DFT results

a-InGaZnO₄ cooled at a rate of 3 × 10¹² K/s, Ga atom (bonded to 4 O; 3.22 Å from the defect) at interstitial H (charge -1; as a hydroxyl; nearest metals Zn at 2.5 Å, Zn at 2.6 Å, Ga at 2.7 Å, Zn at 2.8 Å and Ga at 3.2 Å); r2SCAN meta-GGA (remark: not checked against measurements; a learned potential made the glass; metals trap two of the electrons, and in HSE06 such forms are almost never as stable as charge +1; includes a lasting rearrangement of the glass; without the cell's charged background, about 0.2 eV higher per unit of positive charge; with the core hole its sign may differ); initial-state contribution to the Ga 1s binding energy shift from the average over Ga atoms in the defect-free film 0.02 eV; initial-state Ga 1s core-level binding energy shift relative to the same atom in the defect-free structure 0.33 eV